Calculated properties

Cs2KRbIn4O4 in P1
functional: SOGGA
E<sub>f</sub>: -1.07 eV/atom

rhombohedral Li<sub>4</sub>SrAs<sub>2</sub>(11-20) in R-3m, No. 166, 6.6 Å film
functional: DFT-HSE06
electron affinity: 3.06 eV

monoclinic In<sub>5</sub>Se in Cm, No. 8
functional: DFT-PBEsol
density of states within about 0.2 eV of the Fermi energy: 0.392 states/eV per atom

tetragonal MgTi<sub>2</sub>Nb(1 1 0) in P4/mmm, No. 123, 9.3 Å film
functional: DFT-HSE06
calculated band gap: 0.00 eV

monoclinic YRh<sub>2</sub>PtB in P2/m, No. 10, Hf substituting for Y (HfY), 1 in 6
functional: DFT-r2SCAN
density of states within about 0.4 eV of the Fermi energy: 0.309 states/eV per atom

tetragonal YPd<sub>2</sub>Ge<sub>2</sub>(1 0 0) in I4/mmm, No. 139, 4.2 Å film
functional: optB88-vdW
remark: doubtful: it includes the strain energy of another functional's geometry
surface energy σ: 1.32 J/m²

orthorhombic La<sub>5</sub>IrGa<sub>2</sub> in Pbam, No. 55, neutral vacant La site (VLa) (next to 2 Ir), 32-atom cell
functional: vdW-DF
density of states within about 0.4 eV of the Fermi energy: 1.075 states/eV per atom

PtNi5Ga2 in I4/mmm, Al substituting for Ga, 1 in 8
functional: DFT-r2SCAN
density of states within about 0.4 eV of the Fermi energy: 0.619 states/eV per atom
spin polarization around the Fermi energy: -52.45 %
total spin magnetic moment of the cell: 7.877 μ_B
largest on-site spin moment: 0.468 μ_B